r2SCAN run on Fe2LaSiC [Cmcm] finished: volume = 15.1 Å³ per atom